Computed values

With ωB97X-D3(BJ), we obtain for the InF3 + CH3SH → In(CH3S)F2 + HF TS (protolysis, gas phase) (singlet path) a forming H–F bond length of 1.24 Å and a Mayer bond order of the incipient H···F bond of 0.35.

With ωB97X-D3(BJ), we obtain for the product complex of the gas-phase protolysis NbF5 + HBr → NbBrF4 + HF (singlet) a hydrogen–fluorine distance for the bond that the reaction forms of 0.95 Å and a bond order (Mayer) of the H–F bond formed on going from reactants to products of 0.89.